When a freestanding (100)-oriented Hf0.5Zr0.5O2 thin film 12 cation layers thick, cut from the ferroelectric orthorhombic Pca2_1 phase (P ∥ c, alternating Hf/Zr planes, unpassivated) is calculated with r2SCAN+rVV10 (remark: not checked against measurements), the cation-plane spacing d(1–2), numbered inwards from the face at the positive end of the polarisation is 2.653 Å, the cation-plane spacing d(2–3), numbered inwards from the face at the positive end of the polarisation is 2.644 Å, the cation-plane spacing d(3–4), numbered inwards from the face at the positive end of the polarisation is 2.633 Å, the cation-plane spacing d(4–5), numbered inwards from the face at the positive end of the polarisation is 2.628 Å, the cation-plane spacing d(5–6), numbered inwards from the face at the positive end of the polarisation is 2.626 Å and the cation-plane spacing d(6–7), numbered inwards from the face at the positive end of the polarisation is 2.626 Å.

When a free-standing (100) film of 5 cation layers cut from non-polar orthorhombic (Pbcn) HfO2 (indexed on a 4.9 × 5.7 × 5.2 Å cell, bare) is calculated with r2SCAN+rVV10 (remark: not checked against measurements), the vertical distance from cation layer 1 to cation layer 2, counted from the surface and averaged over the upper and lower faces is 2.434 Å and the vertical distance from cation layer 2 to cation layer 3, counted from the surface and averaged over the upper and lower faces is 2.453 Å.

We ran r2SCAN+rVV10 on a substrate-free ZrO2 film 6 cation layers thick, cut parallel to the (100) plane of the non-polar Pbcn crystal (indexed with a = 5.0 Å, b = 5.6 Å, c = 5.2 Å, clean slab biaxially strained by +3%) (remark: not checked against measurements; the Pbcn crystal isn't quite a minimum) and found that its vertical distance from cation layer 1 to cation layer 2, counted from the surface and averaged over the upper and lower faces is 2.430 Å, its vertical distance from cation layer 2 to cation layer 3, counted from the surface and averaged over the upper and lower faces is 2.447 Å and its vertical distance from cation layer 3 to cation layer 4, counted from the surface and averaged over the upper and lower faces is 2.442 Å.